- cubic Pt3Al: r2SCAN near-Fermi-level density of states (DOS, window half-width ≈ 0.2 eV) 0.652 states/eV per atom, mean Fermi velocity ⟨vF⟩ 4.020 10⁵ m/s
- LuPtP(11-20) surface (P-6m2, hexagonal), 8.1 Å thick layer: r2SCAN+SOC WF 4.1 eV
- In2Ga4As3Sb3 (P31m, trigonal): PET-OMat-S+D3(BJ) (machine-learned potential) bulk modulus K 52 GPa
- Mg2Zn3Se4Te (R3m, rhombohedral), neutral Mg vacancy (VMg) (next to 1 Se and 3 Te), 40-atom cell, chemical potentials of the pure elements: r2SCAN (remark: doubtful) ΔEf 3.3 eV
- W2SnS5Te (Cm, monoclinic), atomically thin sheet, 1L: HSE06 calculated energy gap 0.9 eV
- BaMg2Au(11-20) surface (R3m, rhombohedral), 9.6 Å thick layer: WC (remark: doubtful: it includes the strain energy of another functional's geometry) surface energy γ 0.6 J m⁻²
- Co2Pt2Ni3 (R3m, rhombohedral): r2SCAN near-Fermi-level density of states (DOS, window half-width ≈ 0.4 eV) 1.002 states/eV per atom, spin polarization ratio near the Fermi energy -70.22 %, maximum local spin moment 2.019 Bohr magnetons
- BSe, sheet: LDA calculated width of the largest electronic gap close to EF 2.810 eV, calculated energy gap between occupied and unoccupied states 2.810 eV
- MgAgSn(110) surface (F-43m, cubic), 4.6 Å thick layer: r2SCAN surface energy γ 0.8 J m⁻²
- pseudowollastonite-type SrSiO3: MS0 (remark: doubtful: it includes the strain energy of another functional's geometry) formation energy from the elements -3.2 eV atom⁻¹ [expt.: formation enthalpy -371.2 kcal/mol (single crystal, 298 K)]
- VTaO4 (P21/c), (010) surface, 4.7 Å film: HSE06 magnetic moment 0.3 Bohr magnetons per atom
- Sc3Se2S(100) surface (Immm, orthorhombic), 5.6 Å thick layer: HSE06 near-Fermi-level density of states (DOS, window half-width ≈ 0.2 eV) 0.430 states/eV per atom